r2SCAN gives LaMnGa3 in I4mm, No. 107 a formation energy of -0.5 eV per atom.